Simulation summary

Ba2SrScO6 (Fm-3m) by PET-OMat-S (machine-learned potential) -> volume 18 Å³ per atom
W$_3$TiS$_6$Te$_2$ (Imm2, orthorhombic) by r2SCAN+D3(BJ) -> mass density 7.211 g cm⁻³, average nearest-neighbor distance ⟨d$_{NN}$⟩ 2.454 Å, a 3.258 Å, cell length b 25.99 Å, unit-cell parameter c 5.695 Å, average distance from the Ti site to its 6 nearest neighbors 2.434 Å
TlRuCrO6 (P-31m) by PBEsol -> electronic density of states near the Fermi level (within about 0.4 eV) 0.611 states/eV per atom, spin polarisation near the Fermi level 29.81 %, maximum local spin moment 1.498 Bohr magnetons
CdSiH$_6$ (R$\bar{3}$, rhombohedral) by PBEsol -> volume 9 Å³ per atom